Computed values

Task: estimate the rev-vdW-DF2//r2SCAN+rVV10 result for the etch step (*O)2SiF2 + COF2(g) → (*O)SiF3 + *OCOF (COF2 breaking the Si-O back bond; once the site has reacted with 1 HF) on amorphous SiO2 with 4.1 OH per nm² (at the Si that starts bonded to F at 1.57, F at 1.58, O at 1.59 and O at 1.61 Å, whose 1.61 Å bond breaks, 1.45 nm² cell) (remark: not checked against measurements; one patch of a glass that a learned potential made; one site of one small amorphous model; the surface is metastable, as it has a lower form).
Answer: adsorption energy before reaction (negative if bound) -0.51 eV, reaction energy (from the separated reactants to the product) -0.51 eV and reaction energy (from the separated reactants to the product, at the best site found) -0.77 eV

Q: What does ωB97M-V/SMD//B3LYP-D4 with no outer waters give for the aqueous equilibrium [Ru(H2O)6]³⁺ + C10H12N2O8⁴⁻ ⇌ [Ru(C10H12N2O8)(H2O)]⁻ + 5 H2O (ligand, in any protonation state: ethylenediaminetetraacetate) (remark: this method missed its lab check; the method's mean absolute error on like measurements is 8.1 log units)?
A: The log10 of the binding constant at 25 °C is 74.4 and the standard Gibbs energy of reaction at 25 °C is -424.5 kJ/mol.

Q: What does r2SCAN + a wind-force scattering model give for the jump of one solute Ni atom into a neighboring Ta vacancy in Ta (space group Im-3m) (2.86 Å jump with fractional vector 0.5, 0.5, 0.5) (remark: this method missed its lab check; its sign is often wrong in transition metals)?
A: The electron-wind coefficient K, the wind's effective charge times the resistivity (negative if pushed along the electron flow) (current along the jump) is 71 μΩ cm.

Q: What does rev-vdW-DF2 give for the reaction Ti(N(CH3)2)3Cp(NH)* → Ti(N(CH3)2)2Cp(NH)* + N(CH3)2* on N/Ti-terminated TiN(100) (remark: this method puts whole depositions too far uphill)?
A: The reaction energy (each species adsorbed separately) is -1.35 eV.